{"compound": "Rb2ScInI4Br2", "space_group": "P-1", "method": "r2SCAN", "remark": "doubtful", "CBM effective mass [m₀]": 1.16}
{"compound": "Rb2GeF2Cl4", "space_group": "I4/mmm", "method": "PBEsol", "CBM effective mass [m₀]": 0.68}
{"compound": "Ag2LiGaF6", "space_group": "Fm-3m", "method": "rev-vdW-DF2", "CBM effective mass [m₀]": 0.45}
{"compound": "rhombohedral YAgOSe", "space_group": "R3̄m", "method": "PBEsol", "CBM effective mass [m₀]": 0.29}